DFT results

ReRu3 (P63/mmc, no. 194) by SevenNet-0 (machine-learned potential) → elastic constant C44 34.35 GPa, Poisson's ratio (Hill) 0.436, polycrystalline longitudinal sound velocity 5.176 km s⁻¹, S-wave velocity of the polycrystalline material 1.739 km s⁻¹, elastic-constant Debye temperature T_D 243.3 K
FeRh2Ga3 (P4/mmm, no. 123), on the lattice of FeRh2Al3 by PET-OMat-S (machine-learned potential) → elastic constant C44 92.20 GPa, Poisson's ratio (Hill) 0.311, polycrystalline longitudinal sound velocity 5.713 km s⁻¹, S-wave velocity of the polycrystalline material 2.990 km s⁻¹, elastic-constant Debye temperature T_D 424.5 K
Sc4Ag2CuAl (R-3m, no. 166) by HSE06 (remark: doubtful: differences from other cells or methods may come from unequal k-meshes, smearings or other settings) → elastic constant C44 38.17 GPa
MgFeSn2O6 (R3) by SevenNet-l3i5 (machine-learned potential) → elastic constant C44 36.69 GPa, Poisson's ratio (Hill) 0.339, polycrystalline longitudinal sound velocity 5.854 km s⁻¹, S-wave velocity of the polycrystalline material 2.886 km s⁻¹, elastic-constant Debye temperature T_D 422.1 K
Cd5Hg2Te7 (R3m, no. 160) by MACE-MPA-0 (machine-learned potential) → elastic constant C44 10.62 GPa, Poisson's ratio (Hill) 0.336, polycrystalline longitudinal sound velocity 2.915 km s⁻¹, S-wave velocity of the polycrystalline material 1.448 km s⁻¹, elastic-constant Debye temperature T_D 145.3 K
Hg2Zn5S7 (I-4m2, no. 119) by SevenNet-0 (machine-learned potential) → elastic constant C44 29.36 GPa, Poisson's ratio (Hill) 0.336, polycrystalline longitudinal sound velocity 4.286 km s⁻¹, S-wave velocity of the polycrystalline material 2.131 km s⁻¹, elastic-constant Debye temperature T_D 254.0 K
Ti2MnRh2CuGa2 (P-4m2, no. 115) by PET-OMat-S (machine-learned potential) → elastic constant C44 95.88 GPa, Poisson's ratio (Hill) 0.317, polycrystalline longitudinal sound velocity 5.615 km s⁻¹, S-wave velocity of the polycrystalline material 2.909 km s⁻¹, elastic-constant Debye temperature T_D 404.4 K
Ti3NbRu3Co (P4mm, no. 99) by MACE-MPA-0 (machine-learned potential) → elastic constant C44 56.72 GPa, Poisson's ratio (Hill) 0.354, polycrystalline longitudinal sound velocity 5.980 km s⁻¹, S-wave velocity of the polycrystalline material 2.841 km s⁻¹, elastic-constant Debye temperature T_D 388.9 K